{"formula": "Ag6YMg", "sg": "C2/m", "xc": "DFT (PBEsol)", "density of electronic states g(E) within roughly 0.4 eV on either side of the Fermi level [states/eV per atom]": 0.387}
{"formula": "AlTi8S9", "sg": "R3m", "case": "dopants far apart", "xc": "r2SCAN meta-GGA", "density of electronic states g(E) within roughly 0.4 eV on either side of the Fermi level [states/eV per atom]": 0.344}
{"formula": "ZnAg2Sc4Mg", "sg": "R-3m", "case": "Pb_Mg center, 1-in-4 replacement", "xc": "r2SCAN meta-GGA", "density of electronic states g(E) within roughly 0.4 eV on either side of the Fermi level [states/eV per atom]": 0.854}
{"formula": "BiIn6Ni4Sb", "sg": "Amm2", "xc": "DFT-LDA", "density of electronic states g(E) within roughly 0.4 eV on either side of the Fermi level [states/eV per atom]": 0.488}
{"formula": "Sr2MgRh4Ge3", "sg": "P-4m2", "case": "neutral Ge-on-Rh antisite (site 2 of 3), 30-atom cell", "xc": "optPBE-vdW", "density of electronic states g(E) within roughly 0.4 eV on either side of the Fermi level [states/eV per atom]": 0.467}
{"formula": "Zn2Au3Sr", "sg": "P6/mmm", "case": "Li_Zn center, doped with 25% lithium", "xc": "WC", "remark": "doubtful", "density of electronic states g(E) within roughly 0.4 eV on either side of the Fermi level [states/eV per atom]": 0.378}
{"formula": "FeTiO4", "sg": "I-4m2", "xc": "r2SCAN meta-GGA", "density of electronic states g(E) within roughly 0.4 eV on either side of the Fermi level [states/eV per atom]": 0.150, "spin polarisation in the vicinity of the Fermi level [%]": 55.37, "largest local spin magnetic moment μ_spin [Bohr magnetons]": 3.382}
{"formula": "tetragonal Mo5Si3", "sg": "I4/mcm", "xc": "r2SCAN meta-GGA", "density of electronic states g(E) within roughly 0.4 eV on either side of the Fermi level [states/eV per atom]": 0.609}